Simulation summary

Formula	Symmetry	Theory	Rate of change of the top mode's frequency with pressure [cm-1/GPa]	Grueneisen coefficient of the highest-lying vibrational mode	Lowest mode Grüneisen parameter γ_i, excluding modes below 50 cm-1	Bulk modulus (K) [GPa]
InSi23	No. 223	r2SCAN meta-GGA	9.0	1.58	-0.88	83
Al2Ba3P4	No. 62	r²SCAN+rVV10	9.4	1.01	0.29	47
Ni7Ca3B2	No. 166	r2SCAN meta-GGA	5.9	1.09	0.38	114
Ga3Nb2Hf3	No. 193	r2SCAN meta-GGA	3.8	1.89	0.6	146